Task: estimate the r2SCAN molecular dynamics result for the recoil ejection of AlBr from the surface of clean Al(110) + 4.4 Br/nm² (kick along the outward normal to the group AlBr as a whole with ligands that it shared with its neighbours, which has 7 Al-Al and 1 Br-Al bonds to the surface and whose Al lies 2.40 Å below the highest atom, 0.90 nm² cell at 0 K, one trajectory after a recoil of 2.917 eV).
Answer: magnetic moment summed over the atomic spheres of the AlBr at 23.44 fs 0.00 μ_B, magnetic moment summed over the atomic spheres of the AlBr at 50.71 fs 0.00 μ_B, magnetic moment summed over the atomic spheres of the AlBr at 77.98 fs 0.00 μ_B, magnetic moment summed over the atomic spheres of the AlBr at 116.94 fs 0.00 μ_B, magnetic moment summed over the atomic spheres of the AlBr at 159.8 fs 0.00 μ_B and magnetic moment summed over the atomic spheres of the AlBr at 210.44 fs 0.00 μ_B